r²SCAN on r²SCAN+rVV10 geometries predicts that an F atom (bonded to Si; F-Si 1.63 Å) of intact adsorbed SiF4 on clean monoclinic HfO$_{2}$(-111) surface (adsorbate coverage of 0.76 per nm²) (remark: at best metastable, as a reacted form is lower) has a ground-state partial charge on F from Bader analysis of -0.85 e, a net Bader charge of the core-ionized fluorine atom, core-hole charge included of -0.02 e and a Bader electrons gained by the adsorbate upon core-hole creation (overestimates the charge transfer) of 0.13.